Simulation summary

Sr2Ir2InSi (#99) / r2SCAN / near-Fermi-level density of states (DOS, window half-width ≈ 0.4 eV) 0.440 states/eV per atom
IrCuAl2 (#67), Pb dopant on an Ir site (Pb_Ir), doped with 12.5% lead / PBEsol / near-Fermi-level density of states (DOS, window half-width ≈ 0.4 eV) 0.280 states/eV per atom
ScHfPd4Ga2 (P-6m2) / TM / near-Fermi-level density of states (DOS, window half-width ≈ 0.4 eV) 0.543 states/eV per atom
BaCa2LaAg4 (#166), neutral La antisite on the Ca site (La_Ca), 32-atom supercell / r2SCAN+D3(BJ)-ATM / near-Fermi-level density of states (DOS, window half-width ≈ 0.4 eV) 0.693 states/eV per atom
Sr2MgIr3Sb4 (#115), neutral vacancy on the Sb sublattice (V_Sb) (site 1 of 3), 30-atom supercell / HSE06 / near-Fermi-level density of states (DOS, window half-width ≈ 0.4 eV) 0.438 states/eV per atom
Ca2YCu2 (#127), neutral O at an interstitial site (O_i), 30-atom supercell / HSE06 / near-Fermi-level density of states (DOS, window half-width ≈ 0.4 eV) 0.521 states/eV per atom
L12 Ni3Sn (Pm-3m), Ir substituting for Ni, 1 in 24 / vdW-DF3-opt1 / near-Fermi-level density of states (DOS, window half-width ≈ 0.4 eV) 0.909 states/eV per atom
V6Ge2P (#157) / LDA / near-Fermi-level density of states (DOS, window half-width ≈ 0.4 eV) 0.898 states/eV per atom
Ba2Mg3Al (#166), neutral vacancy on the Al sublattice (V_Al), 24-atom supercell / HSE06 / near-Fermi-level density of states (DOS, window half-width ≈ 0.4 eV) 0.688 states/eV per atom
Nb2Mo2S7Se (P3m1) / r2SCAN+D3(BJ) / near-Fermi-level density of states (DOS, window half-width ≈ 0.4 eV) 0.353 states/eV per atom
Mg4Ag2Cu (#166), Ca dopant on a Mg site (Ca_Mg) (11-fold site), substituted fraction x = 1/16 / r2SCAN+rVV10 / near-Fermi-level density of states (DOS, window half-width ≈ 0.4 eV) 0.320 states/eV per atom
SrMg4Ge3 (#123), K dopant on a Sr site (K_Sr), substituted fraction x = 1/4 / PBEsol / near-Fermi-level density of states (DOS, window half-width ≈ 0.4 eV) 0.203 states/eV per atom
Ti3In (#223), Mg dopant on an In site (Mg_In), substituted fraction x = 1/8 / PBEsol / near-Fermi-level density of states (DOS, window half-width ≈ 0.4 eV) 1.397 states/eV per atom
Ti4MoAl3 (#123), Ge dopant on an Al site (Ge_Al) (site 2 of 3), substituted fraction x = 1/12 / HSE06 / near-Fermi-level density of states (DOS, window half-width ≈ 0.4 eV) 0.538 states/eV per atom
Sr2Pt3Al4Ge (#115), Pb dopant on a Ge site (Pb_Ge), substituted fraction x = 1/4 / r2SCAN+SOC / near-Fermi-level density of states (DOS, window half-width ≈ 0.4 eV) 0.454 states/eV per atom
Fe2NiAs (#82) / optB88-vdW / near-Fermi-level density of states (DOS, window half-width ≈ 0.4 eV) 0.834 states/eV per atom / spin polarization around the Fermi energy -33.98 % / maximum local spin moment 2.342 μ_B